Simulation summary

At the GGA-PBEsol level, Cs2PdBiSb in C2/m ((2+2) SL) (remark: doubtful: differences from other cells or methods may come from unequal k-meshes, smearings or other settings) shows a cell volume per atom of 38.4 Å3/atom.